{"compound": "gaseous SbS2⁺", "system": "singlet, rearranged, cation of: antimony disulfide", "method": "ωB97X-D3(BJ)", "closest Sb-S distance [Å]": 2.289, "∠S–Sb–S [deg]": 56}